Calculated properties

* ScNiCuSn (space group F-43m): r2SCAN C11 162 GPa, C12 110 GPa, C44 77.8 GPa
* BaCa₆O(AsO₄)₄ (space group R-3m): r2SCAN C11 154 GPa, C12 86.5 GPa, C13 53.4 GPa, C33 137 GPa, C44 41.7 GPa, C14 -6.8 GPa
* TaSbS₄ (space group P2/m): r2SCAN+rVV10 C11 150 GPa, C12 23.5 GPa, C13 9.7 GPa, C22 119 GPa, C23 7.7 GPa, C33 32.4 GPa
* Sr₆Nb₇O₂₁ (space group R-3): r2SCAN C15 -27.4 GPa
* Ca₂CoZrO₆ (space group P2₁/c): r2SCAN+U C44 99.6 GPa, C55 83.2 GPa, C66 95.8 GPa, C15 -0.5 GPa, C25 3.4 GPa, C35 -3.1 GPa
* La₂NiPdSi₄ (space group Amm2): r2SCAN C11 195 GPa, C12 64.7 GPa, C13 85.3 GPa, C22 171 GPa, C23 82.6 GPa, C33 187 GPa
* MgPd₈Ga₂ (space group C2/m): r2SCAN C46 15.5 GPa
* TbAuSn (space group P63mc): r2SCAN C11 162 GPa, C12 84.3 GPa, C13 45.5 GPa, C33 124 GPa, C44 55.9 GPa
* Sc5NS4 (space group I4/m): r2SCAN C16 10.2 GPa
* Zr₄Sn (space group Imma): r2SCAN C44 20.0 GPa, C55 51.6 GPa, C66 42.6 GPa
* Ca₅MgIn₆ (space group Immm): r2SCAN C11 71.4 GPa, C12 28.6 GPa, C13 8.9 GPa, C22 65.0 GPa, C23 28.6 GPa, C33 80.5 GPa
* Bi₆Ti₃WO₁₈ (space group P1): r2SCAN C11 183 GPa, C12 10.8 GPa, C13 57.3 GPa, C22 152 GPa, C23 41.3 GPa, C33 104 GPa